cubic Si (space group #227), brittle cleavage along a (111) sheet of As solutes occupying Si lattice sites, 3.9 As per nm² or 1 per 2 primitive cells of the plane, neutral cell, cut between atomic planes 2.36 Å apart / PBEsol on rescaled r²SCAN geometries (remark: not checked against measurements; may depend on the slab's thickness; less certain, as the guest may lift the face's reconstruction) / change in relaxed work of separation per As atom (bulk-to-surface segregation energy, negative if embrittling): -1.39 eV / relative shift of the relaxed separation work from the pure-crystal value: -30.6 % / relaxed work of separation W_sep (both surfaces combined): 1.972 J m-2